We ran PBEsol, harmonic on MgYCsTe3 (space group Cmcm) (element: Cs) and found that its Cs RMS thermal displacement per Cartesian direction at 298 K from PBEsol is 0.182 Å.